Simulation summary

Q: What does rev-vdW-DF2 give for N_Mo in Mo(111) (site depth 0.7 Å) (N relaxes off the site)?
A: The signed vertical distance of N above the clean slab's top atoms is 0.20 Å, the off-site displacement of N is 1.51 Å, the shortest N–Mo distance is 1.95 Å, the Bader charge of the nitrogen atom is -1.18 e and the largest shift in a host atom's position is 0.36 Å.

Task: estimate the transition-state theory on r2SCAN+rVV10 result for the reaction Ru(dmpd)2 → C14H21Ru* + H* (by C-H scission; Ru(dmpd)2 = bis(2,4-dimethylpentadienyl)ruthenium) at a full inhibitor layer of bis(dimethylamino)dimethylsilane (bound by SiMe2(NMe2)2 → SiC6H17N2* + ½ H2; 1.9 per nm²) on Ru(0001) (clean surface) (1.57 nm² cell, gas at 10 Pa) (remark: not checked against measurements; the inhibitors move aside, over an unknown barrier; with estimated vibrations).
Answer: Arrhenius activation energy of the surface reaction starting from the adsorbed state at 250 °C 1.87 eV, log10 of the frequency factor for reaction of the adsorbed molecule in s⁻¹ at 250 °C 12.3, decadic logarithm of the rate coefficient in s⁻¹ for reaction out of the adsorbed state at 250 °C -5.7 and log10 of the reaction probability per surface collision at 250 °C -18.0

Task: estimate the r2SCAN-D4/SMD//B3LYP-D4 result for the aqueous cleavage of the Ga-O bond of Ga(OH)2(H2O)-OIn(OH)2(H2O) (a cluster model of an oxide of In, Ga, Zn or Sn, such as IGZO or ITO) by H3PO4 (3 further explicit waters, etchant at 1 mol/L, a path on which the metal first binds the new group) (remark: this method missed its lab check; the change with temperature is unreliable; the metal has fewer neighbors than in many solids, so may react far more easily than its film; the metal may hold too few waters; ωB97M-V's barriers on metals are below measured ones; forms with a further bridge, which can be much lower, were left out).
Answer: log₁₀(k_TST/s⁻¹) per bond (80 °C, [etchant] = 1 M) 6.1 and log₁₀(k_TST/s⁻¹) per bond (160 °C, [etchant] = 1 M) 7.3

Task: estimate the HISS result for a doubly H-occupied O vacancy in amorphous indium gallium oxide (In/Ga = 3/1) (mean over sites) (remark: a learned potential made the glass; not checked against measurements; in r2SCAN it would probably ionise first at some sites; a larger cell would probably lower r2SCAN's barrier at most sites).
Answer: minimum elementary-step reaction barrier from two metal-coordinated H to one metal-coordinated H plus a hydroxyl (defect charge 0) 1.40 eV

Q: What does r2SCAN-D4//ωB97X-D3(BJ) give for the gas-phase oxidative addition of Si2H6 to NiCl2 to form Ni(SiH3)2Cl2 (remark: the same calculation in ωB97M-V missed its lab check on activation energies; spin-contaminated; part of the path wasn't followed, so the barrier may be higher)?
A: The enthalpy barrier at 298 K for the singlet channel relative to the free reactants is -8.7 kJ/mol.

Task: estimate the r2SCAN on r2SCAN+rVV10 geometries result for a vacuum-separated ZrO2 (101) slab containing 5 cation planes and constructed from the tetragonal structure (space group P42/nmc) (indexed on a 3.6 × 3.6 × 5.2 Å cell, with 1 HCl taken up on each face per 45 Å² cell) (remark: not checked against measurements).
Answer: γ_surf (mean of both faces, relative to the crystal and free HCl at 0 K) 0.55 J/m², energy with respect to the bulk monoclinic (P21/c) phase and isolated HCl at 0 K 236.2 meV per cation, total energy of the corresponding bulk phase relative to the bulk m-phase (P21/c) 79.8 meV per cation and integral adsorption energy per HCl, starting from the uncovered film (negative for exothermic uptake) -1.951 eV

Task: estimate the DFT-r2SCAN result for an O atom (bonded to 3 In and 1 Zn; 3.18 Å from the defect) at interstitial H (charge -1; as a hydroxyl; nearest metals In at 2.3 Å, In at 2.7 Å, Zn at 2.8 Å, In at 2.8 Å and Zn at 3.0 Å) in a-In-Zn-O (cation ratio In:Zn = 1:1) (remark: such values missed their lab check; a learned potential made the glass; it may ionize in a larger cell; metals trap two of the electrons, and in HSE06 such forms are almost never as stable as charge +1; includes a lasting rearrangement of the glass).
Answer: C_Q(¹⁷O) 2.30 MHz and asymmetry parameter η of the electric field gradient tensor 0.54

Q: What does ωB97X-D3(BJ) give for gaseous RuMeCl3⁺ (doublet, cation of: trichloro(methyl)ruthenium)?
A: The lowest Hirshfeld spin population (N_α − N_β) on one Cl atom is 0.07 and the maximum Hirshfeld N_α − N_β on one Cl atom is 0.15.

Task: estimate the RPBE result for the Σ51 (772)[1-10] symmetric tilt grain boundary in bcc W (remark: the same calculation in r2SCAN missed its lab check).
Answer: grain boundary energy 2.406 J/m²

Task: estimate the DFT-r2SCAN result for C on Si's site next to a vacancy of Si in diamond cubic Si (space group Fd-3m) (net spin 1 μB at charge +1 and 0 μB at charge 0) (remark: the spin is unsure; may be a broken-symmetry spin state).
Answer: generalised configuration coordinate offset ΔQ between the +1 and 0 charge states 3.38 amu^½ Å and ΔR_max between charge states +1 and 0 0.33 Å

Q: What does DFT-r2SCAN give for Br incorporated on the O sublattice (Br_O) in bixbyite indium oxide (space group Ia-3, no. 206) (in its lowest form at each charge) (remark: the supercell may bias an open shell's anisotropy; not checked against measurements)?
A: The minimum dE_f/dε over defect orientations for biaxial tensile strain in the (001) plane, q = +2, E_F at the VBM is -237 meV/%, the maximum dE_f/dε over defect orientations for biaxial tensile strain in the (001) plane, q = +2, E_F at the VBM is -95 meV/%, the dE_f/dε for uniaxial stress ∥ [110] (ε > 0 in tension, q = +2, E_F = E_VBM, min. over orientations) is -124 meV/% and the maximum strain derivative of the defect formation energy over orientations, uniaxial tension along [110], charge state +2, Fermi level at the VBM is -28 meV/%.

Q: What does HSE06 on r2SCAN geometries give for a Ga atom (bonded to 5 O; 3.31 Å from the defect) at an O vacancy holding one H (charge -1; as H on metal; the missing O was bonded to 2 In and 2 Zn; nearest metals In at 2.1 Å, Zn at 2.2 Å, Zn at 2.3 Å, In at 2.4 Å and In at 2.8 Å) in amorphous 4:2:3 indium-gallium-zinc oxide (remark: such values missed their lab check; a learned potential made the glass; it may ionize in a larger cell; metals trap two of the electrons, and in HSE06 such forms are almost never as stable as charge +1)?
A: The gallium-71 quadrupolar coupling C_Q is 16.2 MHz.